Calculated properties

| crystal | space group | system | theory | remark | ΔHf (EF = E_VBM + Eg/2) [eV] | energetically most favorable charge state, Fermi level halfway between VBM and CBM [e] | E_form at the VBM (q = +1) [eV] |
|---|---|---|---|---|---|---|---|
| β-Si3N4 | P63/m | interstitial Na, with the pure elements as reservoirs | HSE06 | a lower state may be missing; not checked against measurements | 0.44 | 1 | -2.44 |